Simulation summary

the reaction H2O* → OH* + H* on Ru(10-11) | rev-vdW-DF2 | transition-state O–H bond length for the bond being broken 1.27 Å | abs(ν<sub>imag</sub>) at the TS, rigid slab 1328 1/cm | transition-state net Bader charge of the adsorbate -0.28 e | zero-point energy correction to the forward activation energy -0.21 eV
elementary step COOH* + * → CO<sub>2</sub>* + H* on Rh(111) | rev-vdW-DF2 | transition-state O–H bond length for the bond being broken 1.46 Å | abs(ν<sub>imag</sub>) at the TS, rigid slab 957 1/cm | transition-state net Bader charge of the adsorbate -0.39 e | zero-point energy correction to the forward activation energy -0.23 eV
reaction CH<sub>3</sub>CH<sub>2</sub>OH* + Br* → CH<sub>3</sub>CH<sub>2</sub>O* + HBr* on the Mo(110) surface | rev-vdW-DF2 | transition-state O–H bond length for the bond being broken 2.27 Å | r(H···Br) of the newly forming bond in the transition structure 1.50 Å | abs(ν<sub>imag</sub>) at the TS, rigid slab 94 1/cm | transition-state net Bader charge of the adsorbate -0.70 e | zero-point energy correction to the forward activation energy -0.17 eV
reaction H<sub>2</sub>O* + I* → HI* + OH* on the Ir(111) surface | rev-vdW-DF2 | transition-state O–H bond length for the bond being broken 2.17 Å | r(H···I) of the newly forming bond in the transition structure 1.67 Å | abs(ν<sub>imag</sub>) at the TS, rigid slab 161 1/cm | transition-state net Bader charge of the adsorbate -0.16 e | zero-point energy correction to the forward activation energy -0.14 eV
elementary step CH<sub>2</sub>C(CH<sub>2</sub>)OH* + * → CH<sub>2</sub>C(CH<sub>2</sub>)O* + H* on Cu(111) | rev-vdW-DF2 | transition-state O–H bond length for the bond being broken 1.48 Å | abs(ν<sub>imag</sub>) at the TS, rigid slab 1103 1/cm | transition-state net Bader charge of the adsorbate -0.56 e | zero-point energy correction to the forward activation energy -0.21 eV
reaction Hdmap* → dmap* + H* on Si-terminated NiSi2(111), Hdmap: 1-dimethylamino-2-propanol, dmap: 1-dimethylamino-2-propoxide | rev-vdW-DF2 | transition-state O–H bond length for the bond being broken 1.28 Å | abs(ν<sub>imag</sub>) at the TS, rigid slab 1376 1/cm | transition-state net Bader charge of the adsorbate -0.45 e | zero-point energy correction to the forward activation energy -0.19 eV
dissociation of MoO(OH)Cl<sub>2</sub>* into MoO<sub>2</sub>Cl<sub>2</sub>* and H* on Si-terminated hexagonal MoSi<sub>2</sub>(10-11) | rev-vdW-DF2 | transition-state O–H bond length for the bond being broken 1.35 Å | abs(ν<sub>imag</sub>) at the TS, rigid slab 1385 1/cm | transition-state net Bader charge of the adsorbate -2.31 e | zero-point energy correction to the forward activation energy -0.18 eV
the reaction MoO(NH)(OH)* → MoO2(NH)* + H* on Mo/N-terminated β-Mo2N(001) | rev-vdW-DF2 (remark: the program warned about an electronic state) | transition-state O–H bond length for the bond being broken 1.28 Å | abs(ν<sub>imag</sub>) at the TS, rigid slab 1397 1/cm | transition-state net Bader charge of the adsorbate -1.19 e | zero-point energy correction to the forward activation energy -0.19 eV
the reaction CH3CH2OH* → CH3CH2O* + H* on W(110) | rev-vdW-DF2 | transition-state O–H bond length for the bond being broken 1.20 Å | abs(ν<sub>imag</sub>) at the TS, rigid slab 1220 1/cm | transition-state net Bader charge of the adsorbate -0.33 e | zero-point energy correction to the forward activation energy -0.18 eV
elementary step CH<sub>2</sub>OH* + * → HCHO* + H* on Pt(111) | rev-vdW-DF2 | transition-state O–H bond length for the bond being broken 1.54 Å | abs(ν<sub>imag</sub>) at the TS, rigid slab 602 1/cm | transition-state net Bader charge of the adsorbate -0.06 e | zero-point energy correction to the forward activation energy -0.17 eV
surface reaction CH<sub>2</sub>OH* → HCHO* + H* on the Si-terminated MnP-type RhSi(011) surface (axes b < a < c) | rev-vdW-DF2 | transition-state O–H bond length for the bond being broken 1.28 Å | abs(ν<sub>imag</sub>) at the TS, rigid slab 1089 1/cm | transition-state net Bader charge of the adsorbate -0.95 e | zero-point energy correction to the forward activation energy -0.14 eV
reaction CH<sub>3</sub>OH* + Cl* → CH<sub>3</sub>O* + HCl* on the Ni(111) surface | rev-vdW-DF2 | transition-state O–H bond length for the bond being broken 1.92 Å | r(H···Cl) of the newly forming bond in the transition structure 1.32 Å | abs(ν<sub>imag</sub>) at the TS, rigid slab 130 1/cm | transition-state net Bader charge of the adsorbate -0.54 e | zero-point energy correction to the forward activation energy -0.14 eV